Formula	Symmetry	Functional	V/N [Å³ per atom]
Ca-Au-Bi compound Ca3Au2Bi2	#71	r2SCAN+rVV10	28